Calculated properties

Within ωB97M-V//r2SCAN+rVV10, La(iPrCp)3 adsorbed on α-cristobalite SiO2(101) with 4.9 single silanols per nm² (coverage 0.61 per nm², intact) (remark: the same calculation in r2SCAN+rVV10 missed its lab check) is found to have an adsorption energy (negative if bound) of -1.63 eV. atomic Cl adsorbed on Si-terminated C54-TiSi2(111) precovered with 7.3 Cl per nm² (1.36 nm² cell) was studied in r2SCAN+rVV10//rev-vdW-DF2 (remark: the same calculation in rev-vdW-DF2 missed its lab check on clean surfaces; the surface itself rearranges; an adsorbed state may be short-lived; the layer has a lower arrangement that the search missed; may include a further rebuilding of the surface), where its adsorption energy E_ads (negative = bound) equals -3.28 eV and its change in adsorption energy relative to the clean surface (positive = weaker binding) equals 0.03 eV. ZrCl4 adsorbed on hydroxylated monoclinic HfO2(-111), with 2.3 terminal OH, 2.3 bridging OH and 2.3 H2O per nm² (coverage 0.76 per nm², intact) was studied in r2SCAN+rVV10 (remark: not checked against measurements; a bond of the surface opens), where its adsorption energy (negative if bound) equals -2.78 eV. atomic chlorine on the bare InP(110) surface (coverage 0.68 per nm²) was studied in rev-vdW-DF2//r2SCAN+rVV10 (remark: the same calculation in r2SCAN+rVV10 missed its lab check), where its adsorption energy (negative if bound) equals -2.43 eV and its adsorption energy relative to ½ Cl2 equals -1.01 eV. Within rev-vdW-DF2, C2H6 on Si-terminated tetragonal WSi2(112) (remark: this method missed its lab check) is found to have an adsorption energy E_ads (negative = bound) of -0.24 eV and an E_f (vs. CH4(g), H2(g)) of 0.48 eV. Within r2SCAN+rVV10, TiI4 adsorbed on Si(100)-(2×1), with one H on each dimer atom (coverage 0.85 per nm², intact) (remark: not checked against measurements) is found to have an adsorption energy (negative if bound) of -0.45 eV. iPrOH adsorbed on 4H-SiC(0001), with one H on each top Si atom (coverage 1.02 per nm², intact) was studied in ωB97M-V//r2SCAN+rVV10 (remark: not checked against measurements), where its adsorption energy (negative if bound) equals -0.30 eV. SiF4 on F- and NH-terminated β-Si3N4(0001) (6.0 and 6.0 per nm², respectively) (coverage 0.67 per nm², intact) was studied in HSE06-D3//r2SCAN+rVV10 (remark: not checked against measurements), where its adsorption energy (negative if bound) equals -0.32 eV. H2 on Mo(110) with 8.0 preadsorbed O atoms per nm² (1.12 nm² cell) was studied in optB88-vdW//rev-vdW-DF2 (remark: the same calculation in rev-vdW-DF2 missed its lab check on clean surfaces), where its adsorption energy E_ads (negative = bound) equals -0.09 eV. CO2 adsorbed on Ru(10-15) was studied in rev-vdW-DF2 (remark: this method missed its lab check), where its adsorption energy E_ads (negative = bound) equals -1.19 eV and its formation energy (gas-phase references: H2O, CH4, H2) equals 0.79 eV. Within RPBE-D3//r2SCAN+rVV10, SiMe3F adsorbed on Si0.5Ge0.5(100)-(2×1), with one H on each dimer atom (coverage 0.82 per nm², intact) (remark: not checked against measurements; one random arrangement of the alloy) is found to have an adsorption energy (negative if bound) of -0.33 eV. adsorbed CH4 on hydroxylated anatase-TiO2(001), 4.7 terminal OH/nm² (coverage 0.78 per nm², intact) was studied in ωB97M-V//r2SCAN+rVV10 (remark: not checked against measurements; the real surface's reconstruction is left out), where its adsorption energy (negative if bound) equals -0.18 eV.